We ran PBEsol+SOC on Nb$_{3}$Sb [Pm$\bar{3}$n, No. 223] and found that its electronic DOS in a window of about ±0.4 eV centered on the Fermi energy is 0.762 states/eV per atom. When RhAl$_{2}$Cu$_{2}$ [P4/m, No. 83] ((1,1) superlattice) is calculated with MS2, the electronic DOS in a window of about ±0.4 eV centered on the Fermi energy is 0.375 states/eV per atom. We ran r²SCAN+rVV10 on 6R-tantalum disulphide [R3m, No. 160] and found that its electronic DOS in a window of about ±0.4 eV centered on the Fermi energy is 0.504 states/eV per atom. We ran SCAN+rVV10 on CuGeAsS [R3m, No. 160] and found that its electronic DOS in a window of about ±0.4 eV centered on the Fermi energy is 0.098 states/eV per atom. We ran PBEsol on RuNiAu$_{2}$ [P4mm, No. 99] and found that its electronic DOS in a window of about ±0.4 eV centered on the Fermi energy is 1.046 states/eV per atom. We ran HSE06 on Ir$_{3}$PtCoNi [Pm, No. 6] ((1,1) superlattice) and found that its electronic DOS in a window of about ±0.4 eV centered on the Fermi energy is 0.593 states/eV per atom. When KRuO$_{3}$ [Pm$\bar{3}$m, No. 221] is calculated with BLYP+SOC, the electronic DOS in a window of about ±0.4 eV centered on the Fermi energy is 0.753 states/eV per atom. We ran PBEsol on Sr$_{2}$Au$_{3}$Al$_{4}$As [P$\bar{4}$m2, No. 115] and found that its electronic DOS in a window of about ±0.4 eV centered on the Fermi energy is 0.437 states/eV per atom and its ω$_{max}$(Γ) of the simulation cell is 302.5 cm⁻¹.